Computed values

Within HSE, Ag1 Ga1 In1 La1 (F$\bar{4}$3m, no. 216) (remark: doubtful: it includes the strain energy of another functional's geometry) is found to have an E$_{form}$ of -0.45 eV/atom. Within SevenNet-l3i5 (machine-learned potential), Ag2 Al4 La3 (C2/m, no. 12) is found to have a VRH shear modulus G of 17.68 GPa, a modulus of elasticity (Hill average) of 47.65 GPa, a VRH Poisson's ratio of 0.348, a v$_{L}$ (polycrystal) of 3.721 km s⁻¹, an isotropic aggregate V$_{S}$ of 1.797 km s⁻¹ and a Debye temperature Θ$_{D}$ from the average sound velocity of 205.8 K. The (100) surface of YPt2Cu2 (I4/mmm) (3.7 Å film) was studied in HSE, where its calculated energy gap equals 0.00 eV. Within GGA-PBEsol, Au9Sn (C2/m) is found to have a wavenumber of the lowest-lying optical phonon at the Brillouin zone centre (negative if imaginary) of 35.77 cm⁻¹. As substituting for Te in LaYO2Te (I4mm) (1 in 5) was studied in r²SCAN, where its calculated largest E$_{g}$ near the Fermi energy equals 1.564 eV and its calculated gap between the highest occupied and lowest unoccupied levels equals 0.000 eV. Within rev-vdW-DF2, Al1 Ti2 W1 (Fm$\bar{3}$m, no. 225) (remark: doubtful: the average over energy may be far from the value at the Fermi level itself, and can even change the other way) is found to have a near-Fermi-level density of states (DOS, window half-width ≈ 0.4 eV) of 0.686 states/eV per atom. Within r²SCAN, the (010) surface of Rb4Hg2O (C2/m) (10.6 Å film) is found to have an E$_{vac}$ − E$_{F}$ of 1.92 eV. Within HSE, neutral O at an interstitial site ($\mathrm{O_{i}}$) in Ag4 Pd1 Sr1 (P$\bar{6}$m2, no. 187) (36-atom cell) (remark: doubtful) is found to have a near-Fermi-level density of states (DOS, window half-width ≈ 0.4 eV) of 0.212 states/eV per atom. MnPdTe4 (C2/m) was studied in GGA-PBEsol, where its wavenumber of the lowest-lying optical phonon at the Brillouin zone centre (negative if imaginary) equals 50.55 cm⁻¹. Within HSE, the (001) surface of ScBiO3 (P21/c) (7.5 Å film) is found to have an electron affinity χ of 2.00 eV. Within HISS, Ag1 Co1 Cu4 (P4mm, no. 99) (remark: doubtful: the run may have ended in a false, metastable or unconverged electronic or spin state) is found to have a highest spin magnetic moment among all atomic sites of 2.363 μ_B. Within RS-DDH, Hg1 S4 Te2 Zn5 (R3, no. 146) is found to have a calculated largest E$_{g}$ near the Fermi energy of 1.677 eV and a calculated gap between the highest occupied and lowest unoccupied levels of 1.677 eV. Cl substituting for S (next to 3 In and 1 Mg) in MgMnIn4S8 (R3m) (1 in 16) was studied in HISS (remark: not the ground state; doubtful: the moment doesn't fit the electron count, so bands are partly filled on this k-mesh), where its calculated largest E$_{g}$ near the Fermi energy equals 1.505 eV, its calculated gap between the highest occupied and lowest unoccupied levels equals 0.000 eV, its total spin magnetic moment of the cell equals 10 μ_B and its highest spin magnetic moment among all atomic sites equals 4.612 μ_B. Within PET-MAD-S 1.6 (machine-learned potential), Pb1 Pd7 Sn7 (Pm, no. 6) is found to have a VRH shear modulus G of 28.17 GPa, a modulus of elasticity (Hill average) of 76.12 GPa, a maximum zone-centre phonon frequency ω$_{max}$ of the modelled cell of 200.9 cm⁻¹, an E$_{mix}$ (ref. Pd$_{7}$Sn$_{8}$ and Pd$_{7}$Pb$_{8}$, both P2/m) of 6.923 meV atom⁻¹, a VRH Poisson's ratio of 0.351 and a v$_{L}$ (polycrystal) of 3.568 km s⁻¹. Co2 Ni2 Pd1 (R$\bar{3}$m, no. 166) was studied in r2SCAN+rVV10, where its near-Fermi-level density of states (DOS, window half-width ≈ 0.2 eV) equals 1.072 states/eV per atom, its near-E$_{F}$ spin polarization equals -71.95 % and its highest spin magnetic moment among all atomic sites equals 1.992 μ_B. Within mBEEF, the (11-20) surface of Hf6AlN (R-3) (8.3 Å film) is found to have a near-Fermi-level density of states (DOS, window half-width ≈ 0.2 eV) of 0.928 states/eV per atom.